First-principles data

LAK gives a sheet of RuNiF<sub>6</sub> (remark: not the ground state) a maximum local spin moment of 1.786 μB.
DFT (r2SCAN) predicts that CaNb<sub>2</sub>V<sub>2</sub>O<sub>11</sub> in R-3m, rhombohedral has a maximum local spin moment of 0.000 μB.
DFT (LDA) gives AgCrHfS<sub>4</sub> in P2/m, monoclinic a maximum local spin moment of 2.617 μB.
DFT (r2SCAN) predicts that Zn<sub>2</sub>Cr<sub>2</sub>Ta<sub>2</sub>O<sub>9</sub> in C2, monoclinic has a maximum local spin moment of 3.670 μB.
DFT-PBE predicts that Sr3Fe2Al7 in R-3m has a maximum local spin moment of 2.140 μB.
PBE+U gives FeHg<sub>2</sub>F<sub>6</sub> in P-3m1, trigonal a maximum local spin moment of 4.410 μB.
DFT-PBEsol predicts that MnCoPtNi in Pmmm, orthorhombic has a maximum local spin moment of 2.866 μB.
PBE+U predicts that CaMnSi<sub>3</sub>O<sub>8</sub> in Pc, monoclinic has a maximum local spin moment of 4.610 μB.
PBE+U predicts that CsV<sub>4</sub>O<sub>8</sub> in Cm, monoclinic has a maximum local spin moment of 1.860 μB.
SCAN predicts that M'-dysprosium tantalate (-2% axial strain in the [010] direction) (remark: not the ground state) has a maximum local spin moment of 4.910 μB.
DFT-PBE gives a sheet of Cr<sub>2</sub>F<sub>3</sub>Cl<sub>3</sub> (in-plane uniaxial ε = +2.4%, ⊥ shortest lattice translation, other dimensions kept constant) a maximum local spin moment of 3.052 μB.
mBJ gives Li2Cr3TeO8 in R-3m (+2.25% biaxial strain in the (10-10) plane, other dimensions held) a maximum local spin moment of 2.699 μB.